HSE06 run on TiGe2O6 (C2/c) finished: cell volume per atom = 13 Å3/atom
r2SCAN+rVV10 run on (201) monoclinic barium bismuthate surface (C2/m) finished: E_surf = 0.8 J/m2
r2SCAN run on Na3Ti8N12 (P-3m1), (10-12) surface finished: E_surf = 1.1 J/m2
r2SCAN run on Co8Ge3As5 (Pm) finished: total magnetic moment per atom = 0.0 Bohr magnetons per atom
PBEsol run on MgPt3In5Te (Fmm2), (101) surface finished: E_surf = 0.8 J/m2
r2SCAN run on Ti2Ta2C2Bi (P63/mmc) finished: cell volume per atom = 15 Å3/atom
PBEsol run on Ti3NbC2N2 (R-3m), Cu at infinite dilution finished: enthalpy of solution of Cu = 2.94 eV, enthalpy of dissolution per Cu atom at saturation = 2.94 eV, Cu solute misfit volume ΔV = 0.5 Å3, ΔH_sol(saturation) − ΔH_sol(elemental reference) = 0.00 eV
r2SCAN run on Ti2InAs2O (I4/mcm) finished: theoretical density = 5.28 g/cc, E_coh = 4.61 eV/atom, electronic density of states at the Fermi level N(E_F) = 0.535 per eV per atom
the study of adsorption in HSE06+D4 (starting from r2SCAN's structures) run on (010) Li2BaSrP2 surface (Pnnm), slab: large finished: HSE06-D4 adsorption energy of CO = -0.71 eV
PBE0 run on Ca24Mg7PtO32 (Fmmm) finished: E_form = -2.8 eV/atom
r2SCAN+rVV10 run on AgSb2Te3Cl (P21/m) finished: G = 14 GPa, modulus of elasticity = 36 GPa
r2SCAN+rVV10 run on (001) Mg2HfSn2Se8 surface (P43) (remark: may be polar) finished: E_surf = 0.5 J/m2
r2SCAN+U run on Ni7FeGe8Te8O48 (P-3) finished: maximum on-site magnetic moment = 3.54 μB, saturation magnetisation μ_0M_s = 0.03 T, energy of the lowest non-ferromagnetic order relative to the ferromagnetic state = -5 meV per magnetic atom
r2SCAN+rVV10 run on orthorhombic lead monoxide finished: hydrogenic donor ionization energy E_D = 5.7 meV, effective Bohr radius of a hydrogenic donor = 40.2 angstrom, ε_static (point-charge screening) = 35.0
G0W0 with spin-orbit coupling run on TlBi15O8F32 (P1) finished: calculated E_g = 4.8 eV
r2SCAN run on LiB11C3 (Ima2) finished: total magnetic moment per atom = 0.0 Bohr magnetons per atom
r2SCAN run on LiMg2AlF8 (P-421m) finished: theoretical density = 3.14 g/cc, decomposition energy ΔE_d (compound minus competing phases) = 37 meV per atom, E_coh = 5.02 eV/atom
PBE0 run on CaMgW2O8 (P-4n2) finished: calculated E_g^dir = 7.21 eV, theoretical density = 4.27 g/cc, decomposition energy ΔE_d (compound minus competing phases) = 78 meV per atom
r2SCAN+rVV10 run on AgAu2TaSe4 (P-42m) finished: E_form = -0.3 eV/atom
r2SCAN run on (0001) MnTa3O6 surface (P6322) finished: vacuum work function = 3.7 eV
r2SCAN run on NaY3Sc4Si3Te (P4/nmm) finished: E_form = -0.8 eV/atom
r2SCAN run on HfTa2Co2CuInSnGe (P3m1) finished: total magnetic moment per atom = 0.0 Bohr magnetons per atom
r2SCAN+rVV10 run on (120) Cu2NS4 surface (Pca21) (remark: perhaps lowered by a distortion) finished: E_surf = 0.5 J/m2
r2SCAN+U+rVV10, harmonic run on α-molybdenum(VI) oxide finished: softest zone-centre optic mode frequency (r²SCAN+U, negative when imaginary) = 51 cm^-1, r2SCAN+U wavenumber of the highest optical mode at Γ excluding the non-analytical term = 1060 cm^-1, r2SCAN+U frequency of the lowest cell-doubling zone-boundary phonon (imaginary modes listed as negative) = 34 cm^-1, r2SCAN+U most negative phonon frequency (0 if no imaginary modes) = 0 cm^-1, upper limit of the r²SCAN+U phonon spectrum = 1062 cm^-1, average vibrational frequency from r2SCAN with a Hubbard U correction = 414 cm^-1; vs measured: highest zone-centre phonon 995 cm⁻¹ (α, orthorhombic, powder, Raman-active modes only, Raman scattering)